Q: What does r²SCAN give for the (100) surface of Nb3As (P42/n) (ending in Nb over Nb and As)?
A: The WF is 3.56 eV.

Task: estimate the r²SCAN result for the (001) face of orthorhombic CoAl6 (Cmcm, No. 63) (Al-terminated, with CoAl2 beneath).
Answer: WF 4.33 eV

Q: What does r²SCAN give for the (110) face of L12 YPt3 (terminated by 2 Pt, with YPt beneath)?
A: The WF is 4.82 eV.

Q: What does r²SCAN give for the (100) face of tetragonal YCu4Al8 (I4/mmm, No. 139) (YAl4-terminated, with Al beneath)?
A: The WF is 3.98 eV.

Q: What does r²SCAN give for the (211) face of cubic In3SeS3 (I-43m, No. 217) (terminated by a half-occupied layer of S, with In2S2 beneath)?
A: The WF is 4.49 eV.

Task: estimate the r²SCAN result for the (01-12) face of rhombohedral DyAu3Al7 (R-3c, No. 167) (Au-terminated, with Al and Dy beneath).
Answer: WF 4.15 eV

Q: What does r²SCAN give for the (100) face of tetragonal Y4ScRh5 (P4/mmm, No. 123) (Y4Sc-terminated, with 5 Rh beneath)?
A: The WF is 3.44 eV.

Q: What does r²SCAN give for the (01-12) face of rhombohedral Y3ScAl8 (R3m, No. 160) (terminated by 2 Y, with 2 Al beneath)?
A: The WF is 3.14 eV.

Task: estimate the r²SCAN result for the (0001) face of eta-MgZn2 (P6_3/mmc, No. 194) (Mg-terminated, with Zn beneath).
Answer: WF 3.98 eV

Task: estimate the r²SCAN result for the (10-11) face of rhombohedral ordered Zr0.5Ti0.5N (R-3m, No. 166) (terminated by a half-occupied layer of Ti, with N beneath).
Answer: WF 3.30 eV

Task: estimate the r²SCAN result for the (110) face of orthorhombic Ti3WIr2 (Cmmm, No. 65) (terminated by a half-occupied layer of Ir, with Ti and Ir beneath).
Answer: WF 3.97 eV

Task: estimate the r2SCAN+rVV10 result for the (111) surface of sulvanite-type Cu3VTe4 (P-43m) (ending in 3 Cu over 4 Te).
Answer: WF 5.56 eV

Task: estimate the r2SCAN+rVV10 result for the (10-1) face of monoclinic La4GeAsSe2 (P2/m, No. 10) (La2AsSe-terminated, with La2GeSe beneath).
Answer: WF 2.76 eV

Q: What does r²SCAN give for the (100) face of orthorhombic TiIrSi (Pnma, No. 62) (Ti-terminated, with Ir beneath)?
A: The WF is 3.14 eV.

Q: What does r²SCAN give for the (110) face of orthorhombic LaFe2Al8 (Pbam, No. 55) (Al-terminated, with Al (out of 3 Al) and Al beneath)?
A: The WF is 4.18 eV.

Task: estimate the r²SCAN result for the (100) face of monoclinic CaCrOTe2 (C2/m, No. 12) (Ca-terminated, with OTe beneath).
Answer: WF 4.05 eV

Q: What does r²SCAN give for the (001) surface of V2CrGe (P42/mmc) (ending in half a plane of Cr over V2Ge)?
A: The WF is 3.96 eV.

Task: estimate the r²SCAN result for the (0001) face of hexagonal Nb4SnC2P (P-6m2, No. 187) (Sn-terminated, with Nb beneath).
Answer: WF 5.08 eV

Task: estimate the r²SCAN result for the (001) face of tetragonal Sc11Si10 (I4/mmm, No. 139) (terminated by 4 Sc, with Si beneath).
Answer: WF 3.16 eV

Task: estimate the r²SCAN result for the (001) face of tetragonal CaRhBN (P4/nmm, No. 129) (CaN-terminated, with B beneath).
Answer: WF 2.84 eV

Task: estimate the r²SCAN result for the (0001) face of hexagonal Ba4Al3Ge5 (P-6m2, No. 187) (Ba-terminated, with 2 Ge beneath).
Answer: WF 2.97 eV

Task: estimate the r²SCAN result for the (001) face of triclinic Cu5Cr2O10 (P-1, No. 2) (O-terminated, with O and Cu beneath).
Answer: WF 5.90 eV

Task: estimate the r²SCAN result for the (101) face of tetragonal Ba2LuO4 (I4/mmm, No. 139) (Ba-terminated, with O beneath).
Answer: WF 2.54 eV

Q: What does r²SCAN give for the (010) face of monoclinic Gd3Co2Ge4 (C2/m, No. 12) (Gd3Co2Ge4-terminated, with Gd3Co2Ge4 beneath)?
A: The WF is 3.82 eV.

Q: What does r²SCAN give for the (010) face of monoclinic Ga2Ti7O6 (C2/m, No. 12) (Ga2Ti7O6-terminated, with Ga2Ti7O6 beneath)?
A: The WF is 3.36 eV.

Q: What does r²SCAN give for the (001) face of orthorhombic Sr3In4Pb (Cmcm, No. 63) (SrPb-terminated, with Sr beneath)?
A: The WF is 3.18 eV.

Task: estimate the r²SCAN result for the (0001) face of trigonal Hf2ZrC3 (P-3m1, No. 164) (terminated by a half-occupied layer of Zr, with C beneath).
Answer: WF 2.65 eV

Task: estimate the r²SCAN result for the (010) face of orthorhombic Y7Pd2Se2 (Imm2, No. 44) (YSe2-terminated, with Y beneath).
Answer: WF 3.20 eV

Q: What does r²SCAN give for the (0001) face of rhombohedral Ho2Zn17 (R-3m, No. 166) (Zn-terminated, with Ho2Zn6 beneath)?
A: The WF is 4.06 eV.

Q: What does r²SCAN give for the (10-11) surface of V2GaC (P63/mmc) (ending in Ga over V)?
A: The WF is 4.26 eV.

Task: estimate the r²SCAN result for the (100) face of orthorhombic LiCa2InGe2 (Pnma, No. 62) (LiCa-terminated, with CaIn beneath).
Answer: WF 2.37 eV

Task: estimate the r²SCAN result for the (101) face of tetragonal niobium arsenide (I4_1md, No. 109) (As-terminated, with Nb beneath).
Answer: WF 4.90 eV